First-principles data

At the PET-OMAD-S (machine-learned potential) level, a neutral Hf-on-Zr antisite defect (site 1 of 2) in orthorhombic HfZr3CN3 (space group Pmmm) (pure-element reservoirs, 32-atom supercell) shows a ΔE_f of -0.1 eV.
At the LAK level, a neutral Hf vacancy in HfO2 (space group P42/nmc) (24-atom cell, Hf-rich) (remark: doubtful: it includes the strain energy of another functional's geometry) shows a ΔE_f of 16.9 eV.
At the LAK level, a neutral Sn-on-Au antisite in AuSn2 (space group Pbca) (24-atom cell, Sn-rich) (remark: doubtful: it includes the strain energy of another functional's geometry) shows a ΔE_f of 2.1 eV.
According to DFT (PBEsol), a neutral Li interstitial in rhombohedral PbBi2TiO6 (space group R3) (pure-element reservoirs, 30-atom supercell) has a ΔE_f of -0.7 eV.
According to DFT (PBE), a neutral B interstitial in NaPt3B (space group P6/mmm) (30-atom cell, from the pure elements) (remark: doubtful: it includes the strain energy of another functional's geometry) has a ΔE_f of 0.1 eV.
At the DFT (PBEsol) level, a neutral vacant Pb site in rhombohedral PbSiGe2 (space group R3m) (pure-element reservoirs, 28-atom supercell) shows a ΔE_f of 0.4 eV.
According to r2SCAN meta-GGA, a neutral vacant W site in a sheet of WSSe (pure-element reservoirs, 36-atom supercell) has a ΔE_f of 6.0 eV.
At the DFT (PBEsol) level, a neutral Sc-on-Ga antisite defect (site 1 of 2) in monoclinic ScGa2Al3N6 (space group Cm) (pure-element reservoirs, 36-atom supercell) shows a ΔE_f of -2.1 eV.